DFT results

Ni2In-type Cs2Pt by optB86b-vdW → density ρ 5.75 g/cc, energy above the lowest-energy combination of other phases 222 meV per atom
CdP in Pbca, no. 61 by r2SCAN+rVV10 → cell volume per atom 21.2 Å^3/atom
Mn2TiSi in Fm-3m by r2SCAN → calculated band gap 0.00 eV
LaFeSi3 in I4mm, no. 107 by linear response in r2SCAN → λe-ph 0.34
OsBeGe in Fdd2, no. 43 by r2SCAN → shear elastic modulus 136 GPa, Young's modulus E 340 GPa
Zn3BeSe4(102) surface in I-42m, no. 121 by r2SCAN+rVV10 → surface energy σ 0.58 J/m2
Sr2Ge in Fm-3m, no. 225 by r2SCAN → density ρ 3.68 g/cc, energy above the lowest-energy combination of other phases 7 meV per atom, cohesion energy 3.13 eV per atom
CsAu9Ga16 in P4/mmm, no. 123 by r2SCAN+rVV10 → net magnetic moment μ 0.00 Bohr magnetons per atom